crystal, symmetry, case, method, DOS near EF (about ±0.4 eV) [states/eV per atom]
ordered GaAs0.5Sb0.5, "R3m, #160", "neutral antimony vacancy (VSb) (site 1 of 2), 32-atom host supercell", LDA, 0.137
Ag5CuSn2, "Pm, #6", "gold substituting for silver (AuAg) (site 3 of 5), 20% Au-doped", PBE, 0.259